{"compound": "bare Pt(111) surface", "system": "reaction MoO2Cl2 → MoO2Cl* + Cl* at a full inhibitor layer of butylphosphonic acid (bound by BuPO3H2 → PC4H10O3* + ½ H2; 4.8 per nm²), less one molecule per cell,, cell footprint 1.67 nm²", "method": "r2SCAN+rVV10", "remark": "an unconfirmed saddle; the reference layer relaxed to a lower form", "d(Mo–Cl) of the reacting pair at the TS [Å]": 3.10, "d(Cl–Pt) of the reacting pair at the TS [Å]": 2.53}